PET-OMat-S (machine-learned potential) predicts that W2VGeSi5 (I4mm, #107) has a volume of 13.7 Å³/atom.

TASK predicts that L12 ZrAl3 (Pm-3m) has a density of states within about 0.2 eV of the Fermi level of 0.402 states/eV per atom and a mean Fermi velocity of 7.793 10⁵ m/s.

v2-sregTM predicts that the (10-11) facet of AlP3 (R-3m, #166) (10.2 Å thick film) has a calculated smallest direct gap of 1.151 eV.

HSE06 predicts that Cd4KAs3 (R-3m, #166) has a density of states within about 0.4 eV of the Fermi level of 0.038 states/eV per atom.

HISS gives AlPt2Ba2 (R-3m, #166) a density of states within about 0.2 eV of the Fermi level of 0.581 states/eV per atom.

HSE12 predicts that the (1 0 1) facet of Al8Si (I4/mmm, #139) (7.2 Å thick film) (remark: doubtful) has a density of states within about 0.2 eV of the Fermi level of 0.379 states/eV per atom.

LDA predicts that a thin (001)-oriented layer of Co4Fe3 (approx. thickness: 10 Å, orientation: {100} (parent cubic basis)) has a work function of 4.55 eV.

PBEsol predicts that BaSrCa2Sb2O (I4mm) has an elastic Debye temperature of 269.5 K.

r2SCAN predicts that Al_Ni (12-fold site) in Ni12Ti (I4/mmm, #139) (1/24 substitution) has a substitution energy of -1.42 eV.

r2SCAN+SOC gives the (010) surface of Ba4Bi2S (C2/m) (9.6 Å film) an electron affinity of 1.91 eV.

r2SCAN+SOC gives Cu_Ag in SnGa6Ag (P4/mmm, #123) (1/4 substitution) a substitution energy of 0.10 eV.

HLE16 predicts that NiNaSO4F (C2/c, #15) (remark: not the ground state) has a largest spin moment on one atom of 1.604 μB.

rev-vdW-DF2 gives AlMn4Ge (Pmc21, #26) (remark: doubtful: the cells may differ in a second way, such as a distortion that only some of them made, so their differences needn't come from the stated change) a density of states within about 0.4 eV of the Fermi level of 1.030 states/eV per atom, a spin polarisation near the Fermi level of -9.78 % and a largest spin moment on one atom of 2.492 μB.

HSE06 predicts that Ge_Ga in Ga2In3As3Sb2 (F222, #22) (1/6 substitution) has a calculated gap between filled and empty levels of 0.000 eV.

HSE06 gives the (11-20) facet of Ag2CaLi2P2 (R-3m, #166) (10.6 Å thick film) an ionization energy of 4.46 eV.

MACE-MPA-0 (machine-learned potential) gives neutral V_O (next to 1 Ru and 1 Ti) in RuTiBa2O6 (P4/mmm, #123) (40-atom supercell, elemental reference states) a formation energy of 3.47 eV.

r2SCAN+rVV10 predicts that Co substituting for Si in Si (Ia-3) (1 in 64) (remark: doubtful) has a substitution energy of 1.04 eV.

BEEF-vdW gives Mo_Nb in A15 AlNb3 (1/24 substitution) a density of states within about 0.4 eV of the Fermi level of 1.251 states/eV per atom.

r2SCAN gives neutral V_Ge in Co3Fe2Ge (P-3m1, #164) (36-site supercell) a largest spin moment on one atom of 3.078 μB.

MACE-MPA-0 (machine-learned potential) gives neutral V_Pt (site 2 of 3) in Cu7Pt5 (C2/m, #12) (36-site supercell, μ_Pt at the Pt-rich limit) a formation energy of 1.42 eV.

SG4 predicts that Ga2Ti6C (P4/mmm, #123) has a density of states within about 0.4 eV of the Fermi level of 1.031 states/eV per atom.

PBEsol+SOC predicts that the (10-11) facet of Co3Rh2 (R-3m, #166) (4.5 Å thick film) has a net magnetic moment of 1.43 μB/atom.

HSE06 gives the (1 0 0) facet of ZnAgPS4 (I-4, #82) (14.2 Å thick film) an electron affinity of 3.21 eV.

r2SCAN gives SnLu2Te (I-42d, #122) a volume of 39.5 Å³/atom.

HSEsol predicts that neutral Mo_Se (site 3 of 4) in a sheet of Mo3WSe4Te4 (72-site supercell) (remark: doubtful) has an ionization energy of 5.47 eV.

rSCAN gives Zn6Se5Te (P3m1, #156) a calculated widest gap near the Fermi level of 0.966 eV and a calculated gap between filled and empty levels of 0.966 eV.

TM predicts that Re2Hf13Te10 (P1, #1) (pair in the close arrangement) has a density of states within about 0.4 eV of the Fermi level of 0.467 states/eV per atom.

r2SCAN+D3(BJ)-ATM gives the (0 1 0) facet of AlZn5Sr6 (Cmmm, #65) (16.2 Å thick film) a work function of 2.76 eV.

MS-B86bl gives Se_As (site 5 of 5) in In8PAs7 (Pmm2, #25) (1/14 substitution) (remark: doubtful: it includes the strain energy of another functional's geometry) a substitution energy of 0.05 eV.

r2SCAN predicts that CoRh2IrZr4 (Pm, #6) has a density of states within about 0.4 eV of the Fermi level of 0.614 states/eV per atom and an energy of mixing from Zr4Rh3Co and Zr4Ir3Co in the Pm structure of -5.595 meV/atom.

PBEsol gives Mn_Ni in Ni4ScMg (F-43m, #216) (1/16 substitution) a density of states within about 0.4 eV of the Fermi level of 0.778 states/eV per atom, a spin polarisation near the Fermi level of -2.58 %, a net spin moment of the cell of 3.661 μB and a largest spin moment on one atom of 2.650 μB.

r2SCAN gives neutral V_Ba in NbBa2Li3N4 (C2/c, #15) (60-atom supercell, elemental reference states) a formation energy of 4.77 eV.